Simulation summary

Compound & Symmetry & System & Functional & Theoretical smallest direct gap [eV] \\
\hline
hexagonal ordered Si$_{0.5}$Ge$_{0.5}$ & P$\bar{6}$m2 & (0001) plane strained biaxially by -0.8% & r2SCAN & 0.966 \\